Simulation summary

Task: estimate the HISS result for the (11-20) surface of hexagonal Co3NiCu2 [P-6m2] (3.7 Å film) (remark: doubtful: the cells may be in different spin or electronic states, so their differences needn't come from the stated change).
Answer: density of states within about 0.2 eV of the Fermi level 0.208 states/eV per atom and spin polarisation near the Fermi level 6.28 %